PBE0-D3(BJ)/SMD//B3LYP-D4 with 12 explicit outer waters gives the formation of [Fe(C6H5N3)(H2O)5]²⁺ from [Fe(H2O)6]²⁺ and C6H5N3 in aqueous solution with release of H2O (ligand, in any protonation state: benzotriazole) (remark: the same calculation in ωB97M-V/SMD missed its lab check; the method's mean absolute error on like measurements is 2.2 log units) a log K for binding at 25 °C of 0.7.
ωB97M-V/SMD//B3LYP-D4 with 12 explicit outer waters plus a DLPNO-CCSD(T) correction found without them predicts that the binding of HPO4²⁻ to [Bi(H2O)8]³⁺ in water to give [Bi(H2PO4)(OH)(H2O)4]⁺ and 3 H2O (ligand, in any protonation state: phosphate) (remark: the same calculation in ωB97M-V/SMD missed its lab check; the method's mean absolute error on like measurements is 2.3 log units) has a log K for binding at 25 °C of 9.1.
ωB97M-V/SMD//B3LYP-D4 with 12 explicit outer waters predicts that the binding of SO4²⁻ to [Zn(H2O)6]²⁺ yielding [Zn(SO4)(H2O)5] + H2O in aqueous solution (ligand, in any protonation state: sulfate) (remark: this method missed its lab check; the method's mean absolute error on like measurements is 1.8 log units) has a log K for binding at 25 °C of 3.3 and a ΔG° of reaction at 25 °C of -18.9 kJ/mol.
r2SCAN-D4/SMD//B3LYP-D4 with no outer waters gives the reaction of [Ga(C2H4NO2)(H2O)4]²⁺ with C2H4NO2⁻ in water to give [Ga(C2H4NO2)2(H2O)2]⁺ and 2 H2O (ligand, in any protonation state: glycinate) (remark: the same calculation in ωB97M-V/SMD missed its lab check; the method's mean absolute error on like measurements is 8.8 log units) a log K for binding at 25 °C of 19.6.
ωB97M-V/SMD//B3LYP-D4 with no outer waters predicts that the aqueous-phase conversion of [In(H2O)6]³⁺ to [In(C3H6NO3)(H2O)4]²⁺ by uptake of C3H6NO3⁻ and loss of 2 H2O (ligand, in any protonation state: L-serinate) (remark: this method missed its lab check; the method's mean absolute error on like measurements is 8.1 log units) has a log K for binding at 25 °C of 19.0 and a ΔG° of reaction at 25 °C of -108.4 kJ/mol.
LC-ωPBE-D3(BJ)/SMD//B3LYP-D4 with no outer waters predicts that [ZrCl4(H2O)2] + Cl⁻ = [ZrCl5(H2O)]⁻ + H2O in water (remark: the same calculation in ωB97M-V/SMD missed its lab check; the method's mean absolute error on like measurements is 8.8 log units) has a log K for binding at 25 °C of 8.6.
PBE0-D3(BJ)/SMD//B3LYP-D4 with 12 explicit outer waters gives the solution-phase equilibrium C4H13N3 + [Co(H2O)6]²⁺ ⇌ [Co(C4H13N3)(H2O)3]²⁺ + 3 H2O (solvent: water) (ligand, in any protonation state: diethylenetriamine) (remark: the same calculation in ωB97M-V/SMD missed its lab check; the method's mean absolute error on like measurements is 2.2 log units) a log K for binding at 25 °C of 15.5.
ωB97M-V/C-PCM//B3LYP-D4 with no outer waters gives the aqueous equilibrium [Fe(NH3)5(H2O)]³⁺ + NH3 ⇌ [Fe(NH3)6]³⁺ + H2O (remark: the same calculation in ωB97M-V/SMD missed its lab check) a log K for binding at 25 °C of 6.6.
ωB97M-V/SMD//B3LYP-D4 with no outer waters gives the binding of C4H4O6²⁻ to [Ce(H2O)8]³⁺ in water to give [Ce(C4H4O6)(H2O)6]⁺ and 2 H2O (ligand, in any protonation state: L-tartrate) (remark: this method missed its lab check; the method's mean absolute error on like measurements is 8.1 log units) a log K for binding at 25 °C of 11.1 and a ΔG° of reaction at 25 °C of -63.2 kJ/mol.
DLPNO-CCSD(T)/CBS//B3LYP-D4 plus ωB97M-V/SMD solvation with no outer waters predicts that the aqueous equilibrium [Cu(H2O)4]⁺ + NCS⁻ ⇌ [Cu(NCS)(H2O)3] + H2O (ligand, in any protonation state: thiocyanate) (remark: the same calculation in ωB97M-V/SMD missed its lab check; the method's mean absolute error on like measurements is 9.5 log units) has a log K for binding at 25 °C of 9.0.
r2SCAN-D4/SMD//B3LYP-D4 with no outer waters predicts that the solution-phase equilibrium C2H7NO + [Cu(C2H7NO)(H2O)4]²⁺ ⇌ [Cu(C2H7NO)2(H2O)2]²⁺ + 2 H2O (solvent: water) (ligand, in any protonation state: ethanolamine) (remark: the same calculation in ωB97M-V/SMD missed its lab check; the method's mean absolute error on like measurements is 8.8 log units) has a log K for binding at 25 °C of 8.6.
ωB97M-V/C-PCM//B3LYP-D4 with no outer waters gives the aqueous equilibrium [Ce(H2O)8]³⁺ + H3SiO4⁻ ⇌ [Ce(H3SiO4)(H2O)7]²⁺ + H2O (ligand, in any protonation state: silicate) (remark: the same calculation in ωB97M-V/SMD missed its lab check) a log K for binding at 25 °C of 22.7.
ωB97M-V/C-PCM//B3LYP-D4 with no outer waters gives the aqueous equilibrium [Au(H2O)2]⁺ + C2O4²⁻ ⇌ [Au(C2O4)(H2O)]⁻ + H2O (ligand, in any protonation state: oxalate) (remark: the same calculation in ωB97M-V/SMD missed its lab check) a log K for binding at 25 °C of 15.3.
ωB97M-V/SMD//B3LYP-D4 with 12 explicit outer waters gives the aqueous-phase complexation of [InF4(H2O)2]⁻ with F⁻ yielding [InF5(H2O)]²⁻ and H2O (remark: this method missed its lab check; the method's mean absolute error on like measurements is 1.8 log units) a log K for binding at 25 °C of -0.3 and a ΔG° of reaction at 25 °C of 1.6 kJ/mol.
ωB97M-V/SMD//B3LYP-D4 with no outer waters predicts that the solution-phase equilibrium C6H5N3 + [Sn(H2O)5]²⁺ ⇌ [Sn(C6H5N3)(H2O)3]²⁺ + 2 H2O (solvent: water) (ligand, in any protonation state: benzotriazole) (remark: this method missed its lab check; the method's mean absolute error on like measurements is 8.1 log units) has a log K for binding at 25 °C of -0.6 and a ΔG° of reaction at 25 °C of 3.6 kJ/mol.
ωB97M-V/SMD//B3LYP-D4 with 12 explicit outer waters plus a DLPNO-CCSD(T) correction found without them predicts that the aqueous equilibrium [GeF5(H2O)]⁻ + F⁻ ⇌ [GeF6]²⁻ + H2O (remark: the same calculation in ωB97M-V/SMD missed its lab check; the method's mean absolute error on like measurements is 2.3 log units) has a log K for binding at 25 °C of 3.7.
DLPNO-CCSD(T)/CBS//B3LYP-D4 plus ωB97M-V/SMD solvation with no outer waters gives the aqueous complexation reaction [Co(NH3)4(H2O)2]3+ + NH3 = [Co(NH3)5(H2O)]3+ + H2O (remark: the same calculation in ωB97M-V/SMD missed its lab check; the method's mean absolute error on like measurements is 9.5 log units) a log K for binding at 25 °C of 9.0.
r2SCAN-D4/SMD//B3LYP-D4 with 12 explicit outer waters gives the aqueous-phase ligand substitution [Ca(H2O)8]²⁺ + Cl⁻ → [CaCl(H2O)6]⁺ + 2 H2O (remark: the same calculation in ωB97M-V/SMD missed its lab check; the method's mean absolute error on like measurements is 1.9 log units) a log K for binding at 25 °C of -1.3.
DLPNO-CCSD(T)/CBS//B3LYP-D4 plus ωB97M-V/SMD solvation with no outer waters predicts that C3H6NO3⁻ binding to [Cu(H2O)4]⁺ in water to give [Cu(C3H6NO3)(H2O)2] with release of 2 H2O (ligand, in any protonation state: L-serinate) (remark: the same calculation in ωB97M-V/SMD missed its lab check; the method's mean absolute error on like measurements is 9.5 log units; a structure keeps a stray imaginary mode) has a log K for binding at 25 °C of 11.1.
DLPNO-CCSD(T)/CBS//B3LYP-D4 plus ωB97M-V/SMD solvation with no outer waters predicts that the reaction [Ru(H2O)6]²⁺ + C3H2O4²⁻ ⇌ [Ru(C3H2O4)(H2O)4] + 2 H2O in aqueous solution (ligand, in any protonation state: malonate) (remark: the same calculation in ωB97M-V/SMD missed its lab check; the method's mean absolute error on like measurements is 9.5 log units) has a log K for binding at 25 °C of 17.3.
r2SCAN-D4/SMD//B3LYP-D4 with no outer waters gives the reaction [Ga(C2H3O2)(H2O)5]²⁺ + C2H3O2⁻ ⇌ [Ga(C2H3O2)2(H2O)4]⁺ + H2O in aqueous solution (ligand, in any protonation state: acetate) (remark: the same calculation in ωB97M-V/SMD missed its lab check; the method's mean absolute error on like measurements is 8.8 log units) a log K for binding at 25 °C of 12.6.
ωB97M-V/SMD//B3LYP-D4 with 12 explicit outer waters gives the binding of C4H5NO4²⁻ to [Ru(H2O)6]³⁺ in water to give [Ru(C4H5NO4)(H2O)3]⁺ and 3 H2O (ligand, in any protonation state: L-aspartate) (remark: this method missed its lab check; the method's mean absolute error on like measurements is 1.8 log units) a log K for binding at 25 °C of 20.6 and a ΔG° of reaction at 25 °C of -117.4 kJ/mol.
r2SCAN-D4/SMD//B3LYP-D4 with 12 explicit outer waters predicts that the reaction [Ga(NO3)(H2O)5]²⁺ + NO3⁻ ⇌ [Ga(NO3)2(H2O)4]⁺ + H2O in aqueous solution (ligand, in any protonation state: nitrate) (remark: the same calculation in ωB97M-V/SMD missed its lab check; the method's mean absolute error on like measurements is 1.9 log units) has a log K for binding at 25 °C of 0.9.
PBE0-D3(BJ)/SMD//B3LYP-D4 with 12 explicit outer waters gives the reaction [Sn(H2O)5]²⁺ + C6H4O2²⁻ ⇌ [Sn(C6H4O2)(H2O)2] + 3 H2O in aqueous solution (ligand, in any protonation state: catecholate) (remark: the same calculation in ωB97M-V/SMD missed its lab check; the method's mean absolute error on like measurements is 2.2 log units) a log K for binding at 25 °C of 19.2.